Simulation summary

monoclinic Ba2CdH6P4O16 (P21/c) by DFT-r2SCAN => bulk elastic modulus 60 GPa
La3Ni2Si2 (Immm) by DFT-r2SCAN => bulk elastic modulus 69 GPa
monoclinic Nb5TiC6 (C2/m) by DFT-r2SCAN => bulk elastic modulus 305 GPa
double perovskite RuTbSr2O6 by DFT-r2SCAN => bulk elastic modulus 150 GPa
CoRhZnGa (F-43m) by DFT-r2SCAN => bulk elastic modulus 171 GPa
monoclinic BiZr3Te (P21/m) by r²SCAN+rVV10 => bulk elastic modulus 78 GPa
orthorhombic Al6Fe6Ca (Immm) by DFT-r2SCAN => bulk elastic modulus 115 GPa
orthorhombic Al4SrS7 (Pmn21) by DFT-r2SCAN => bulk elastic modulus 21 GPa